Computed values

Task: estimate the r²SCAN result for Pd8Ge2P (C2/m, No. 12).
Answer: shear modulus 35 GPa and Young's modulus 99 GPa

Q: What does r²SCAN+rVV10 give for PrCuGa3 (I4mm, No. 107)?
A: The shear modulus is 53 GPa and the Young's modulus is 133 GPa.

Q: What does r²SCAN give for L12 LaPd3?
A: The shear modulus is 47 GPa and the Young's modulus is 124 GPa.

Task: estimate the r²SCAN result for SnAsTe3 (R3m).
Answer: shear modulus 11 GPa and Young's modulus 30 GPa

Q: What does r²SCAN+rVV10 give for Na4AgCl5 (I4/m, No. 87)?
A: The shear modulus is 16 GPa and the Young's modulus is 42 GPa.

Task: estimate the r²SCAN result for Hf3MoZn2 (Cmmm).
Answer: shear modulus 52 GPa and Young's modulus 139 GPa

Q: What does r²SCAN+rVV10 give for SrCaSb (I4/mmm, No. 139)?
A: The shear modulus is 28 GPa and the Young's modulus is 67 GPa.

Task: estimate the r²SCAN+rVV10 result for RbAu2Bi4 (P4_2/mnm, No. 136).
Answer: shear modulus 15 GPa and Young's modulus 42 GPa

Task: estimate the r²SCAN+rVV10 result for Sc5GeTe4 (R-3m, No. 166).
Answer: shear modulus 43 GPa and Young's modulus 108 GPa

Q: What does r²SCAN+rVV10 give for PdAl (R-3, No. 148)?
A: The shear modulus is 74 GPa and the Young's modulus is 193 GPa.

Task: estimate the r²SCAN+U result for Mg7CoMo16O32 (I-42m, No. 121).
Answer: shear modulus 43 GPa and Young's modulus 118 GPa

Task: estimate the r²SCAN+rVV10 result for silver pyrosulfate (P-1, No. 2).
Answer: shear modulus 13 GPa and Young's modulus 37 GPa